Computed values

## zirconium molybdenum oxide ZrMo2O8 (space group P-3m1, no. 164)
HSE06+D3 results
bulk modulus B: 34 GPa
measured: ZrMo2O8 (α, P-31c): bulk modulus 17 GPa